| compound | space group | method | average Bader charge of Rh [e] | average Bader charge of Pd [e] | average Bader charge of Ga [e] |
|---|---|---|---|---|---|
| RhPdGa₂ | #12 | r2SCAN meta-GGA | -0.67 | -0.53 | 0.60 |